Computed values

## bare copper(111) versus amorphous SiO2, OH coverage 4.1 nm⁻², initial uptake of dichlorobis(cyclopentadienyl)hafnium after the inhibitor acetic acid (100 Pa; a layer with a one-molecule gap in each cell wherever it stays), P_prec = 10 Pa
transition-state theory on optB88-vdW//r²SCAN+rVV10 (no better than guessing on published processes) results
remark: r2SCAN+rVV10 missed its lab check on sticking probabilities; first steps on ideal surfaces, not a film's selectivity; one patch of a glass that a learned potential made; the reference surface relaxed to a lower form; the slab has a lower form; this approach missed its lab check on selectivity; uptake on Cu(111) may be too low; uptake on SiO2 may be too high
base-10 logarithm of the uptake rate on Cu(111) relative to SiO2 at 150 °C: -6.7